DFT results

C14H13NO4S (P21)
functional: r2SCAN+rVV10
size of the S NMR quadrupolar coupling CQ: 5.53 MHz
highest S NQR frequency: 2.85 MHz

Sc2O2S (P-3m1)
functional: r2SCAN
K0: 149 GPa

SrCrN₃ (P2₁/m, monoclinic)
functional: r2SCAN
magnetic moment per atom: 0.20 Bohr magnetons per atom

Au₃Zn₂Sn₂ (C2/m, monoclinic)
functional: r2SCAN
per-atom electron population of the occupied Au(5d) states: 9.7
EF-referenced center of mass of the occupied Au 5d partial DOS: -5.09 eV
per-atom electron population of the occupied Zn(3d) states: 10
EF-referenced center of mass of the occupied Zn 3d partial DOS: -7.80 eV
per-atom electron population of the occupied Sn(5s) states: 1.8
EF-referenced center of mass of the occupied Sn 5s partial DOS: -6.82 eV

ordered La₂Sn₀.₅Ge₀.₅Te (P2/m, monoclinic)
functional: r2SCAN+rVV10
ε2^inter(0.5 eV): 18
ε2^inter(0.75 eV): 15
ε2^inter(1 eV): 13
ε2^inter(1.25 eV): 13
ε2^inter(1.5 eV): 12
ε2^inter(2 eV): 8.7

RhIr (I4₁/amd, tetragonal)
functional: r2SCAN
Rh 4d projected DOS at the Fermi level (states/eV per Rh atom): 1.11
Ir 5d projected DOS at the Fermi level (states/eV per Ir atom): 0.79

CeCo(PO₄)₂ (C2/m, monoclinic)
functional: r2SCAN+U
enthalpy of formation: -2.62 eV per atom

Pt2ZnAl3 (Pmc21)
functional: r2SCAN
worst-axis ρ0λ: 26.9 ×10⁻¹⁶ Ω m²